First-principles data

Q: What does HSE06 ΔSCF give for a Si atom (bonded to 1 O at 1.64 Å and 3 Si at 2.35 to 2.39 Å; 0.6 Å into the Si from the Si/SiO2 interface at the channel's upper face) in a stack of Al-doped HfO$_{2}$/SiO$_{2}$/Si(001) (remark: atoms' shifts narrowly missed their lab check; one small model of the interface; the frozen core made Si's shifts 12% too large in test molecules)?
A: The Si 2p CLS vs. mean BE inside the Si is 0.95 eV.